{"compound": "Ca2NiSn2", "space_group": "C2/m", "system": "neutral Ni-on-Sn antisite (9-fold site), 30-atom cell", "method": "HSE06", "DOS within ~0.4 eV of EF [states/eV per atom]": 0.409}